* CoPt<sub>2</sub>Ni [Pmmm, No. 47]: DFT (PBEsol) net spin moment 0.80 μB/atom
* Zr<sub>2</sub>Fe<sub>3</sub>Ge [P6<sub>3</sub>/mmc, No. 194], +3% uniaxial strain along [0001]: AM05 net spin moment 0.70 μB/atom
* BiCr2FeO6 [R3]: DFT (r2SCAN) net spin moment 0.10 μB/atom
* CrMnP<sub>2</sub> [P-3m1, No. 164]: DFT (PBE) net spin moment 0.34 μB/atom
* CoFe3 [P4/mmm], -1.5% biaxial strain in the (001) plane: DFT (PBEsol) net spin moment 2.26 μB/atom; vs measured: unstrained CoFe3 (phase not stated): saturation moment per atom = 2.5 μB (approximate peak value of Fe-Co alloys near this composition)
* Ta3V4ReO20 [Pm]: PBE+U net spin moment 0.07 μB/atom
* perovskite yttrium chromite: BLYP (remark: not the ground state) net spin moment 0.60 μB/atom
* Sr<sub>4</sub>Fe<sub>6</sub>SbO<sub>12</sub> [Fmm2, No. 42]: PBE+U net spin moment 0.00 μB/atom
* Heusler MnCo2Sb [Fm-3m]: PW91 net spin moment 1.50 μB/atom
* NiVN<sub>2</sub>Br<sub>2</sub> [P-6m2, No. 187], on the lattice of FeVN2Br2: DFT (PBEsol) net spin moment 0.40 μB/atom
* CrF3 [R-3c]: DFT (PBE) net spin moment 0.75 μB/atom
* Mn<sub>2</sub>SSe [P4mm, No. 99], +1.5% biaxial strain in the (001) plane: DFT (LDA) net spin moment 0.00 μB/atom
* orthorhombic lanthanum manganite, -0.8% biaxial strain in the (001) plane: DFT (PBEsol) net spin moment 0.76 μB/atom
* Y<sub>4</sub>CrGa<sub>12</sub> [Im-3m, No. 229]: DFT (PBE) net spin moment 0.12 μB/atom
* MnFeNi<sub>2</sub> [I-4m2, No. 119]: DFT (PBE) (remark: not the ground state) net spin moment 1.76 μB/atom
* trigonal AlTiO3 [P3m1, trigonal], pressurized to 4.5 GPa: DFT (r2SCAN) net spin moment 0.20 μB/atom
* Co2NiCu2Al5 [P4mm], +1.5% biaxial strain in the (001) plane: DFT (PBEsol) net spin moment 0.07 μB/atom
* VCoGe [P6<sub>3</sub>/mmc, No. 194], on the lattice of MnCoGe: DFT (PBEsol) net spin moment 0.00 μB/atom
* VWO<sub>5</sub> [I4mm, No. 107], on the lattice of ZrWO5: DFT (PBE) net spin moment 0.14 μB/atom
* Sr2ZrRuO6 [I4/m], +2.4% uniaxial strain along [001], other dimensions held: DFT (PBEsol) net spin moment 0.20 μB/atom
* Mn2NiO3 [P-3m1], -1.6% uniaxial strain along [0001]: DFT (PBEsol) (remark: doubtful: the cells may differ in a second way, such as a distortion that only some of them made, so their differences needn't come from the stated change) net spin moment 1.58 μB/atom
* cobalt aluminum oxide [Fd-3m, No. 227]: hybrid DFT (HSE06) (remark: not the ground state) net spin moment 0.43 μB/atom
* B2 NiMn, on the lattice of NiTi: LDA+SOC net spin moment 2.17 μB/atom
* BaNiCrF<sub>7</sub> [C2, No. 5]: DFT (r2SCAN) net spin moment 0.00 μB/atom